| Compound | Symmetry | Functional | Result |
|---|---|---|---|
| Rb<sub>2</sub>Li<sub>2</sub>ThSe<sub>4</sub> | C2/m, monoclinic | r2SCAN+rVV10 | m*<sub>DOS</sub> (electrons) 1.8 m_e; effective conduction band density of states (300 K) 6.1e+19 cm^-3; spacing of the two lowest CBs 0.79 eV; effective mass of holes 2.6 m_e; density-of-states mass m<sub>d</sub>* for holes 6.0 m_e; effective density of states at the valence band edge at room temperature 3.7e+20 cm^-3 |
| AgHBr3 | P-1 | r2SCAN+rVV10 | effective mass of electrons at an angle of 27° to [110] 2.8 m_e; m<sub>e</sub>* at 21° from a 8.0 m_e; electron effective mass m<sub>e</sub>* at 19° from the (001) normal 14 m_e |
| PdAl<sub>7</sub> | Cmcm, orthorhombic | r2SCAN | number of electrons in occupied 4d states per Pd atom 9.3; E<sub>F</sub>-referenced center of mass of the occupied Pd 4d partial DOS -4.55 eV; number of electrons in occupied 3p states per Al atom 2.1; E<sub>F</sub>-referenced center of mass of the occupied Al 3p partial DOS -4.62 eV |
| ordered La<sub>3</sub>In<sub>0.8</sub>Al<sub>0.2</sub> | P4/mmm, tetragonal | r2SCAN | Al-site V<sub>zz</sub> -0.31 ×10²¹ V/m²; electric field gradient asymmetry η at the aluminum nucleus 0.00; abs(C<sub>Q</sub>) for Al 1.08 MHz; highest pure quadrupole resonance frequency of aluminum 0.325 MHz |
| Cs3IrCl7 | P4/mbm | r2SCAN+rVV10 | Curie–Weiss temperature -13 K |
| KNiAl<sub>2</sub>(PO<sub>4</sub>)<sub>3</sub>·2H<sub>2</sub>O | C2/c, monoclinic | r2SCAN+U | effective density of states at the valence band edge at room temperature 4.2e+20 cm^-3; VB1–VB2 splitting in the spin channel of the VBM 0.00 eV; energy separation between the spin-up and spin-down valence-band maxima 0.08 eV |
| Tl<sub>2</sub>Cd<sub>3</sub>Br<sub>8</sub> | C2/m, monoclinic | r2SCAN+rVV10 | Tl-site V<sub>zz</sub> -8.05 ×10²¹ V/m²; electric field gradient asymmetry η at the thallium nucleus 0.13 |
| La8As3NTe4 | R-3m | r2SCAN+rVV10 | abs(C<sub>Q</sub>) for N 0.099 MHz; highest pure quadrupole resonance frequency of nitrogen 0.074 MHz |
| Sc<sub>3</sub>NiAu<sub>2</sub>Zn<sub>3</sub> | P-62m, hexagonal | r2SCAN | free-carrier plasma energy without interband screening 4.59 eV; unscreened plasma energy (minimum over polarisation directions) 3.98 eV; lowest plasmon energy 12.36 eV; Q<sub>LSP</sub> (−ε′/ε″) at 633 nm 0.36; solar absorptance of an opaque sample 37 %; VLT (10 nm film) 26 % |
| Mg<sub>8</sub>AuGa<sub>2</sub> | Immm, orthorhombic | r2SCAN | average partial charge on magnesium by Bader partitioning 1.43 e; average partial charge on gold by Bader partitioning -4.51 e; average partial charge on gallium by Bader partitioning -3.48 e |
| RbInVCl<sub>6</sub> | P-31c, trigonal | r2SCAN+U+rVV10 | effective mass of holes in the a–b plane 37 m_e |
| ThHg<sub>3</sub> | P6<sub>3</sub>/mmc, hexagonal | r2SCAN | CIELAB lightness L* 82; CIE 1976 a* coordinate 1; CIELAB b* 17; C* (CIELAB color) 17 |